Computed values

Na2MgSnSSe3 (space group Cm) by DFT-HSE06 -> conduction-band effective mass 0.28 m_0
rhombohedral SrReF6 (space group R-3m, No. 166), constrained to the BaReF6 lattice by DFT-r2SCAN (remark: doubtful) -> conduction-band effective mass 5.55 m_0